| Formula | System | Method | Remark | Lower limit of log10 of the uptake rate on TiN(100) over that on Si3N4 (150 °C) | Upper limit of log10 of the uptake rate on TiN(100) over that on Si3N4 (150 °C) |
|---|---|---|---|---|---|
| bare TiN(100) versus amorphous Si3N4 with 4.3 NH2 and 4.3 NH per nm² | initial uptake of (2,4-dimethylpentadienyl)(ethylcyclopentadienyl)ruthenium after the inhibitor ethanol (100 Pa; a layer with a one-molecule gap in each cell wherever it stays), precursor at 10 Pa | transition-state theory on optB88-vdW//r2SCAN+rVV10 (no better than guessing on published processes) | r2SCAN+rVV10 missed its lab check on sticking probabilities; first steps on ideal surfaces, not a film's selectivity; one patch of a glass that a learned potential made; the limits are for a further step that takes 1 s or no time; the slab has a lower form; this approach missed its lab check on selectivity; uptake on Si3N4 is rough; uptake on TiN(100) is rough | -40.2 | -32.2 |